Crystal & Space group & System & Functional & Result \\
\hline
orthorhombic ZrUCsTe$_5$ & Pmma, No. 51 & strained +0.75% in shear between [001] and [010] & HISS & maximum local spin moment 2.069 μ_B \\
orthorhombic CoNb$_{15}$ & Cmmm, No. 65 & uniaxial strain ε = +0.8% along [010] & PBEsol & average volume per atom 17.0 Å^3/atom \\
hexagonal Ni$_3$TiGe$_2$ & P6$_3$/mmc, No. 194 & uniaxial ε_[0001] = -2.4%, ε$_⊥$ = 0 & PBEsol & DOS within ~0.4 eV of E$_F$ 0.677 states/eV per atom; energy difference ΔE with respect to the unstrained lattice 6.910 meV per atom; uniaxial stress σ (positive in tension) -7.245 GPa \\
trigonal CdBe$_4$Se$_5$ & P3m1, No. 156 & - & DD-PBE0 & calculated electronic band gap 1.89 eV \\